DFT results

diamond cubic Si in Fd-3m, (111) surface, 12.6 Å film, hydrogen-capped by DFT-LDA -> γ (relative to bulk and molecular H2) 0.118 J m⁻²
SiGe in P-3m1, (11-20) surface, 9.9 Å film, hydrogen-capped by PET-OMAD-S (machine-learned potential) -> γ (relative to bulk and molecular H2) 0.214 J m⁻²